DFT results

PBEsol+DMFT predicts that IrNi7 (space group Fm-3m) (uniaxial strain ε = +3% along [001]) has a largest long-lived d-shell local moment in the paramagnetic state of 0.473 Bohr magnetons, a largest unscreened (instantaneous) d-shell local moment of 1.051 Bohr magnetons and a mass enhancement factor of 1.982.
PBEsol+DMFT predicts that BaLaTi2O5 (space group P4/mmm) has a largest long-lived d-shell local moment in the paramagnetic state of 0.190 Bohr magnetons, a largest unscreened (instantaneous) d-shell local moment of 1.336 Bohr magnetons and a mass enhancement factor of 1.339.
PBEsol+DMFT predicts that LaRuMnSi2 (space group F222) has a largest long-lived d-shell local moment in the paramagnetic state of 2.838 Bohr magnetons and a largest unscreened (instantaneous) d-shell local moment of 3.174 Bohr magnetons.
PBEsol+DMFT predicts that ZnTi2O4 (space group Fd-3m) has a largest long-lived d-shell local moment in the paramagnetic state of 0.375 Bohr magnetons, a largest unscreened (instantaneous) d-shell local moment of 1.346 Bohr magnetons and a mass enhancement factor of 1.680.
PBEsol+DMFT predicts that MgPbMn2Te4 (space group R3m) (remark: not the ground state) has a largest long-lived d-shell local moment in the paramagnetic state of 4.834 Bohr magnetons and a largest unscreened (instantaneous) d-shell local moment of 4.851 Bohr magnetons.
PBEsol+DMFT predicts that CrNi3Al2 (space group Cmmm) (lattice fixed to that of CrRu3Al2) has a largest long-lived d-shell local moment in the paramagnetic state of 3.881 Bohr magnetons and a largest unscreened (instantaneous) d-shell local moment of 4.046 Bohr magnetons.
PBEsol+DMFT predicts that MnFe6Al5 (space group Cmmm) (ε_biax = -3% in the (001) plane) has a largest long-lived d-shell local moment in the paramagnetic state of 2.091 Bohr magnetons and a largest unscreened (instantaneous) d-shell local moment of 2.655 Bohr magnetons.
PBEsol+DMFT gives Pt2VTeSe5 (space group Cm) a largest long-lived d-shell local moment in the paramagnetic state of 1.044 Bohr magnetons and a largest unscreened (instantaneous) d-shell local moment of 1.999 Bohr magnetons.
PBEsol+DMFT predicts that Zr2IrCo3 (space group R-3m) has a largest long-lived d-shell local moment in the paramagnetic state of 0.266 Bohr magnetons, a largest unscreened (instantaneous) d-shell local moment of 1.498 Bohr magnetons and a mass enhancement factor of 1.378.
PBEsol+DMFT predicts that CuSnO2 (space group C2/m) (ε_biax = -4.5% in the (010) plane) has a largest long-lived d-shell local moment in the paramagnetic state of 0.829 Bohr magnetons and a largest unscreened (instantaneous) d-shell local moment of 0.934 Bohr magnetons.
PBEsol+DMFT predicts that LiPd2Sb (space group Fm-3m) has a largest long-lived d-shell local moment in the paramagnetic state of 0.020 Bohr magnetons, a largest unscreened (instantaneous) d-shell local moment of 0.637 Bohr magnetons and a mass enhancement factor of 1.019.
PBEsol+DMFT predicts that Fe3Sn (space group Pm-3n) has a largest long-lived d-shell local moment in the paramagnetic state of 1.973 Bohr magnetons, a largest unscreened (instantaneous) d-shell local moment of 2.430 Bohr magnetons and a mass enhancement factor of 5.089.